| Crystal | Symmetry | Functional | Formation energy [eV per atom] | experimental value |
|---|---|---|---|---|
| Ga(OH)3 | R-3 | r2SCAN meta-GGA | -1.44 | Ga(OH)3 (phase not stated): formation enthalpy -964.4 kJ/mol (298 K) |
| CaLaSbTe | R3m | r²SCAN+rVV10 | -1.66 | - |
| BiSbOSe₂ | P4/nmm | r²SCAN+rVV10 | -0.69 | - |
| HfNbV₄ | F-43m | r2SCAN meta-GGA | 0.00 | - |
| V3CrAl | C2/m | r2SCAN meta-GGA | -0.09 | - |
| CsRb₄CuO₂Se | P4/mmm | r²SCAN+rVV10 | -1.22 | - |
| Li₃Sc₃TiTe₈ | R-3m | r²SCAN+rVV10 | -1.24 | - |
| SrFe₂F₆ | C2/m | r²SCAN+U | -3.06 | - |
| CsZnScSe3 | Cmcm | r²SCAN+rVV10 | -1.56 | - |
| CsYMgSe₃ | Cmcm | r²SCAN+rVV10 | -1.84 | - |
| RbOH·H₂O | Cmc2₁ | r2SCAN meta-GGA | -1.29 | RbOH(H2O) (phase not stated): formation enthalpy -177.8 kcal/mol (298 K) |
| Li₃YU₂Te₆ | C2/m | r²SCAN+rVV10 | -1.25 | - |